DFT results

added Y atom in a-Si₃N₄, EF = E_CBM − Eg/2 by PBEsol on r2SCAN geometries (remark: not checked against measurements; a learned potential made the glass; the guest binds to a flaw of the glass in some cells) -> stable charge state q 1 e
In-Ga-Zn oxide (amorphous, 2:2:1 metal atomic ratio), O atom (bonded to 2 In and 1 Zn; 3.38 Å from the defect) at interstitial H (charge -1; as H on metal; nearest metals Ga at 1.6 Å, In at 2.5 Å, Zn at 3.3 Å, Zn at 3.3 Å and In at 3.3 Å) by LAK on r2SCAN geometries (remark: such values missed their lab check; a learned potential made the glass; usually not the lowest form at this charge) -> ¹⁷O quadrupole coupling constant (C_Q) 4.25 MHz
Si/Ti-terminated TiSi(210) with one Ti atom 0.8 Å below the surface replaced by P, axes b < c < a, P relaxes off the site by rev-vdW-DF2 (remark: this method missed its lab check on pure metals) -> reaction energy of P-for-Ti substitution by PH₃ gas, with 3/2 H₂(g) and solid Ti as by-products 2.12 eV, E_segr from a like site at 5.1 Å depth to this site (negative if exothermic) -1.05 eV
dissociative electron capture by gaseous SnOF to give SnO⁻ and atomic fluorine by CCSD(T)//ωB97X-D3(BJ) (remark: not checked against measurements) -> 0 K thermochemical threshold energy 2.21 eV